| compound | symmetry | system | method | remark | result |
|---|---|---|---|---|---|
| C6H2B2Cl2O4 | P-1, no. 2 | at 1 GPa | r2SCAN+D4 | doubtful | electron band mass 1.84 m_e |
| C8H6IN | P-1, no. 2 | - | optB88-vdW | - | direction-averaged hole mass mh (harmonic mean) 1.856 m_e |
| IrNi3 | C2/m | - | SevenNet-0 (machine-learned potential) | - | volume per atom 11.9 Å³/atom |
| VNbO4 | I-4m2, no. 119 | - | PBEsol | - | magnetization M 0.30 μB/atom |
| C14H20MnN2S10 | P-1, no. 2 | - | HSE06+D3(BJ) | - | bulk modulus 11 GPa |
| Zr3Cu | Pm-3m, no. 221 | - | PBEsol | - | electronic density of states near the Fermi level (within about 0.2 eV) 1.226 states/eV per atom; ⟨vF⟩ 2.986 10⁵ m/s |
| CdNi2 | Pnma | - | MACE-MPA-0 (machine-learned potential) | - | G_Hill 47.13 GPa; Hill-averaged Young's modulus 125.1 GPa; highest Gamma-point phonon wavenumber of the calculated cell 212.5 cm^-1; Hill-averaged Poisson ratio 0.327; polycrystalline P-wave velocity 4.464 km s⁻¹; aggregate shear-wave velocity VS 2.264 km s⁻¹ |
| Rb2NaTa3Se9 | P-3m1, no. 164 | - | HSE06 | - | calculated band-gap energy 0.00 eV |
| C12H16Cl2AuN4O2 | P-1 | - | HSE06+D3(BJ) | - | volume per atom 10.2 Å³/atom |
| NiSe2 | P63/mmc | - | r2SCAN | - | electronic density of states near the Fermi level (within about 0.2 eV) 0.548 states/eV per atom |
| Li2FeO4 | Cmcm, no. 63 | - | PBEsol | not the ground state | largest atomic spin magnetic moment 1.254 Bohr magnetons |
| chromium diphosphide | P6_3/mmc, no. 194 | - | mBEEF | - | electron band mass 0.73 m_e |